First-principles data

[PET-OMat-S (machine-learned potential)] rock-salt GdN(110) slab, t_film = 10.4 Å: surface energy σ = 1.56 J m⁻²
[PBEsol] rhombohedral ordered GaP0.2As0.4Sb0.4(11-20) slab [R3m, No. 160], t_film = 6.2 Å: surface energy σ = 0.62 J m⁻²